First-principles data

[r2SCAN] Br6 Cs1 Li1 Rb1 Rh1 [P3m1, #156], +3% biaxial strain in the (11-20) plane: average volume per atom = 33 Å³ per atom
[SCAN] ordered TiSi₀.₅Ge₁.₅ [Amm2, #38]: average volume per atom = 15 Å³ per atom
[PET-OMat-S+D3(BJ) (machine-learned potential)] ordered Al₀.₅In₀.₅Se₂ [C2/m, #12]: average volume per atom = 24 Å³ per atom
[PET-OMat-S+D3(BJ) (machine-learned potential)] Li1 Na2 Sb1 [Fm-3m, #225]: average volume per atom = 23 Å³ per atom
[r2SCAN] Mo1 Rh1 Zr2 [P4/mmm, #123]: average volume per atom = 18 Å³ per atom
[rVV10] Al1 La2 Sb1 Te6 [Cm, #8]: average volume per atom = 37 Å³ per atom
[PET-OMAD-S (machine-learned potential)] As1 B4 P2 Sb1 [Pmm2, #25], at 20 GPa: average volume per atom = 12 Å³ per atom
[PBEsol] Pb6 S2 Se3 Te1 [C2/m, #12]: average volume per atom = 28 Å³ per atom
[r2SCAN] ZrVCo [Imma]: average volume per atom = 15 Å³ per atom
[r2SCAN] ordered Sr₀.₅Ca₀.₅HfN₂ [P4mm, #99], +1.6% biaxial strain in the (001) plane: average volume per atom = 16 Å³ per atom
[r2SCAN] PdPt5Ag2 [Immm], +1.6% uniaxial strain along [001]: average volume per atom = 16 Å³ per atom
[N12] Co1 W2 [I4/mcm, #140]: average volume per atom = 14 Å³ per atom
[revPBE0] ordered Cs₀.₂₅Rb₀.₅K₀.₂₅H [Cmmm, #65]: average volume per atom = 29 Å³ per atom
[PBEsol] Ag1 Bi2 Cu1 O4 [C2/m, #12]: average volume per atom = 17 Å³ per atom
[PET-MAD-S 1.6 (machine-learned potential)] F3 Na3 O3 W1 [R3, #146], -1.2% uniaxial strain along [0001]: average volume per atom = 13 Å³ per atom
[PET-OMAD-S (machine-learned potential)] Sr3In2As4 [C2/m]: average volume per atom = 30 Å³ per atom